Simulation summary

According to r2SCAN+D4, B2AsN (space group P-4m2) (at 2 GPa) has an average volume per atom of 9.4 Å3/atom. According to MACE-MPA-0 (machine-learned potential), tetragonal LaScAs (space group P4/nmm) has an average volume per atom of 24.5 Å3/atom. According to PBEsol, monoclinic Ba3Be2As4 (space group C2/m) has an average volume per atom of 25.4 Å3/atom. According to PBEsol, trigonal AgCu3Pt2 (space group P3m1) has an average volume per atom of 13.6 Å3/atom.